Calculated properties

formula & system & theory & remark & result \\
\hline
freestanding (010)-oriented nonpolar Pbcn HfO$_2$ thin film with a thickness of 6 cation layers & 4.9 x 5.7 x 5.2 Å reference cell for hkl, uncovered surfaces & HSE06 on r²SCAN+rVV10 geometries & not checked against measurements; the k-mesh can miss a band edge & E$_{ea}$ relative to the bulk conduction-band edge (mean of both sides) 2.06 eV \\
a free-standing (001) film of 6 cation layers cut from tetragonal (P42/nmc) Hf0.5Zr0.5O2 & indexed on a 3.6 × 3.6 × 5.2 Å cell, Hf and Zr in alternate planes, at +1.5% biaxial strain, bare, held to its symmetry & HSE06 on r²SCAN+rVV10 geometries & not checked against measurements; keeps its phase only while its symmetry is held; the k-mesh can miss a band edge & E$_{ea}$ relative to the bulk conduction-band edge (mean of both sides) 3.11 eV \\
slab model of the orthorhombic Pca21 ZrO$_2$ (011) surface (free-standing, 8 cation layers) & polar axis c, with 1 × (O²⁻ added on the positive face and O²⁻ taken off on the negative face) per 38 Å² cell & one-shot HSE06 on r²SCAN+rVV10 orbitals and geometries & not checked against measurements; it may have no barrier to the lower form; only metastable; the k-mesh can miss a band edge & electron affinity χ of the positively poled surface, referenced to the bulk conduction band minimum 2.36 eV; bulk-referenced electron affinity (negative polarization face) 0.93 eV \\
unsupported ultrathin film of rutile-phase TiO$_2$ (P42/mnm) consisting of 6 cation planes parallel to (100) & biaxial strain ε = -2%, bare surfaces & r²SCAN+rVV10 & not checked against measurements; the k-mesh can miss a band edge & E$_{ea}$ relative to the bulk conduction-band edge (mean of both sides) 5.54 eV \\